Computed values

crystal	system	functional	result
the transition state of the gas-phase oxidative addition Pt(CH3)2 + H2S → PtH(CH3)2(SH)	singlet path	ωB97X-D3(BJ)	S-H distance (breaking bond) 1.78 Å; S-H Mayer bond order (breaking bond) 0.37; Pt-S distance (forming bond) 2.34 Å; Pt-S Mayer bond order (forming bond) 0.78; Pt-H distance (forming bond) 1.59 Å; Pt-H Mayer bond order (forming bond) 0.63
transition state of the gas-phase oxidative addition Ru(dmbd)(CO)2 + H2S → RuH(dmbd)(SH)(CO)2	singlet path; dmbd: 2,3-dimethylbutadiene	ωB97X-D3(BJ)	S-H distance (breaking bond) 1.80 Å; S-H Mayer bond order (breaking bond) 0.31; Ru-S distance (forming bond) 2.45 Å; Ru-S Mayer bond order (forming bond) 0.75; Ru-H distance (forming bond) 1.62 Å; Ru-H Mayer bond order (forming bond) 0.57